[DFT-r2SCAN] wurtzite GaN [P63mc], Ge on Ga's site next to a vacancy of Ga, net spin 2 μB at charge 0 and 1 μB at charge -1: total mass-weighted distortion ΔQ (0/-1) = 1.33 amu^½ Å, largest shift in atomic position between the relaxed 0 and -1 charge states = 0.09 Å
[DD-r²SCAN] HZO [Pc], Si-vacancy pair (Si_Hf–V_O), O site, CN = 2 Hf + 1 Zr, ⟨d⟩ = 2.11 Å, M = 0 μB (q = +2) and 1 μB (q = +1) (remark: one charge is never the lowest (negative U)): total mass-weighted distortion ΔQ (+2/+1) = 3.68 amu^½ Å, largest shift in atomic position between the relaxed +2 and +1 charge states = 0.27 Å
[DD-r²SCAN] 4H-silicon carbide, Cl-C pair (Cl_C–C_i), h configuration on the C sublattice, M(q = 0) = 1 μ_B, M(q = -1) = 0 μ_B (remark: it has rearranged away from the named sites): total mass-weighted distortion ΔQ (0/-1) = 0.84 amu^½ Å, largest shift in atomic position between the relaxed 0 and -1 charge states = 0.07 Å
[HISS] monoclinic ZrO2 [P21/c], Pd on Zr's site, net spin 0 μB at charge -2 and 1 μB at charge -3: total mass-weighted distortion ΔQ (-2/-3) = 2.25 amu^½ Å, largest shift in atomic position between the relaxed -2 and -3 charge states = 0.21 Å
[DFT-r2SCAN] corundum (alumina), interstitial Fe atom, N↑ − N↓ equivalent to 1 μB at q = +3 and 0 μB at q = +2 (remark: the spin is unsure; a lower electronic state was found): total mass-weighted distortion ΔQ (+3/+2) = 1.00 amu^½ Å, largest shift in atomic position between the relaxed +3 and +2 charge states = 0.07 Å
[DFT-HSE06] diamond cubic silicon, Pt-C pair (Pt_Si–C_i), N↑ − N↓ equivalent to 1 μB at q = +1 and 0 μB at q = 0, higher-lying local minimum at q = +1 (remark: the same atoms are lower as another defect; the spin is unsure): total mass-weighted distortion ΔQ (+1/0) = 1.52 amu^½ Å, largest shift in atomic position between the relaxed +1 and 0 charge states = 0.12 Å
[HISS] alpha-quartz SiO2 [P3221], C on Si's site next to a vacancy of O, net spin 1 μB at charge +1 and 0 μB at charge 0, in a metastable form at charge +1 (remark: one charge is never the lowest (negative U)): total mass-weighted distortion ΔQ (+1/0) = 11.34 amu^½ Å, largest shift in atomic position between the relaxed +1 and 0 charge states = 0.98 Å
[DFT-r2SCAN] β-gallium oxide, H-O pair (H_i–O_i), N↑ − N↓ equivalent to 1 μB at q = 0 and 0 μB at q = -1, higher-lying local minimum at q = -1 (remark: one charge is never the lowest (negative U)): total mass-weighted distortion ΔQ (0/-1) = 3.90 amu^½ Å, largest shift in atomic position between the relaxed 0 and -1 charge states = 0.35 Å
[DD-r²SCAN] monoclinic hafnium oxide [P21/c], N-Ta pair (N_O–Ta_Hf), O site with 3 Hf ligands, mean bond length 2.08 Å, net spin moment 1 μB when the charge is +3 and 0 μB when it is +2, metastable geometry at charge +2 (remark: one charge is never the lowest (negative U); the pair isn't bound at some charges): total mass-weighted distortion ΔQ (+3/+2) = 2.95 amu^½ Å, largest shift in atomic position between the relaxed +3 and +2 charge states = 0.15 Å
[HISS] zinc-blende GaAs [F-43m], Tc on Ga's site, net spin 1 μB at charge +1 and 0 μB at charge 0: total mass-weighted distortion ΔQ (+1/0) = 1.09 amu^½ Å, largest shift in atomic position between the relaxed +1 and 0 charge states = 0.04 Å
[DD-r²SCAN] bixbyite indium oxide, Re dopant on an In site, at the In site with 6 O neighbors (average distance 2.19 Å), spin moment 0 μB in the +4 charge state and 1 μB in the +3 charge state: total mass-weighted distortion ΔQ (+4/+3) = 1.74 amu^½ Å, largest shift in atomic position between the relaxed +4 and +3 charge states = 0.10 Å